Computed values

Hf1 S1 Se1 (P-6m2), As at the Se position, substitution level 1/8 | MACE-MPA-0 (machine-learned potential) (remark: doubtful: it includes the strain energy of another functional's geometry) | substitutional energy 2.25 eV
B20 CoSi | HSE03 | computed bandgap energy 0.00 eV
(010) pyrite-type PdSe2 surface, 9.5 Å thick film | PBEsol | average DOS within approximately ±0.2 eV of the Fermi level 0.407 states/eV per atom
Ca1 Li1 Sn1 (P-6m2), Cd at the Li position (3-fold site), substitution level 1/12 | PBEsol (remark: doubtful) | average DOS within approximately ±0.4 eV of the Fermi level 0.344 states/eV per atom